Calculated properties

MoBO3 (R-3c) was studied in DFT-r2SCAN, where its maximum on-site magnetic moment equals 1.74 μ_B, its μ0M equals 0.00 T and its energy change from FM to the most stable non-FM ordering equals -33 meV per magnetic atom.